compound  space group  case  theory  result
RbK3N4F2  Cm  at 5 GPa  r²SCAN  lattice parameter a 13.96 Å; b-axis lattice constant 3.548 Å; c-axis lattice parameter 6.767 Å; mass per unit volume 2.957 g/cm³; average nearest-neighbor distance 2.014 Å; minimum distance from Rb to its nearest neighbors 2.677 Å
Hf3CO2  Immm  -2% (001) biaxial strain  r²SCAN  lattice parameter a 3.115 Å; b-axis lattice constant 4.412 Å; c-axis lattice parameter 10.36 Å; mass per unit volume 13.51 g/cm³; average nearest-neighbor distance 2.202 Å; minimum distance from O to its nearest neighbors 2.233 Å
ordered Cd0.5Mg0.5S0.5Se0.5  R3m  +0.75% (0001) biaxial strain  r²SCAN  lattice parameter a 4.207 Å; c-axis lattice parameter 40.64 Å; mass per unit volume 3.963 g/cm³; average nearest-neighbor distance 2.522 Å; minimum distance from Cd to its nearest neighbors 2.562 Å; distance from cadmium to the furthest atom in its first coordination sphere 2.651 Å
LaBi2O4Br  P4/mmm  -  HSE  lattice parameter a 3.962 Å; c-axis lattice parameter 9.427 Å; mass per unit volume 7.865 g/cm³; average nearest-neighbor distance 2.435 Å